Calculated properties

Formula & Symmetry & Case & Method & Remark & Result \\
\hline
Pt$_4$NiAu & P4/mmm, No. 123 & - & DFT-PBEsol & - & bulk modulus 251 GPa \\
Ag$_2$CuInSe$_4$ & I$\bar{4}$2m, No. 121 & (100)-oriented surface, 10.7 Å slab & r2SCAN+SOC & doubtful: it includes the strain energy of another functional's geometry & surface energy 0.3 J/m² \\
Co$_2$AlSi & Fm$\bar{3}$m, No. 225 & - & optPBE-vdW & - & density of states within about 0.4 eV of the Fermi level 0.464 states/eV per atom; spin polarisation near the Fermi level 18.84 %; largest spin moment on one atom 0.591 μB \\
BaGdO$_2$ & R$\bar{3}$m, No. 166 & - & DFT-PBEsol & - & longitudinal speed of sound in a polycrystal 4.925 km/s; transverse speed of sound in a polycrystal 2.852 km/s; elastic Debye temperature 367.9 K \\